r²SCAN+rVV10 predicts that ordered Sn0.5Si0.5O2(100) surface (P-421m, #113) (4.5 Å thick film) has a theoretical band gap of 3.26 eV.
GGA-PBEsol predicts that ordered Hf0.25Zr0.75O2 (Amm2, #38) has a theoretical widest gap near the Fermi level of 4.077 eV and a theoretical gap between filled and empty levels of 4.077 eV.
r²SCAN+rVV10 predicts that an isolated sheet of ordered HfSe0.75S1.25 (Cm, #8) (2L) has an ionization potential of 6.23 eV.
GGA-PBEsol predicts that K2PtC2(11-20) surface (P-3m1, #164) (10.2 Å thick film) has an ionization potential of 2.34 eV.